Simulation summary

1. rhombohedral FeBiO₃, Hf_{Fe} defect, 1-in-6 replacement: LDA (remark: doubtful: it includes the strain energy of another functional's geometry) energy of substitution -5.9 eV
2. Al₂Sr₃O₆ in I4/mmm, no. 139, P_{O} defect (next to 2 Al), 1-in-24 replacement: r2SCAN energy of substitution 7.8 eV
3. Fe4Co2Pt5Ni5 in Amm2, Pd substituting for Pt (next to 2 Co, 4 Fe, 2 Ni and 4 Pt), 1 in 10: PBEsol energy of substitution 0.2 eV
4. GaIn₃Sb₄ in Cm, no. 8, Se_{Sb} defect (site 6 of 8), 1-in-24 replacement: PET-MAD-S 1.6 (machine-learned potential) energy of substitution -0.5 eV
5. CaBaGeS₄ in P2₁/m, no. 11, Cl_{S} defect (site 1 of 3), 1-in-16 replacement: PET-OMat-S (machine-learned potential) energy of substitution -0.3 eV
6. InClBr₂ in P1, no. 1, I_{Cl} defect (site 2 of 2), 1-in-8 replacement: LDA (remark: doubtful: it includes the strain energy of another functional's geometry) energy of substitution 0.6 eV
7. AgCd2AlS4 in I-42m, Ge substituting for Al, 1 in 4: HSE06 (remark: doubtful: it includes the strain energy of another functional's geometry) energy of substitution 3.5 eV
8. AuPdSrSi₂ in I4̄m2, no. 119, Ge_{Si} defect, 1-in-10 replacement: HSE06 energy of substitution 0.0 eV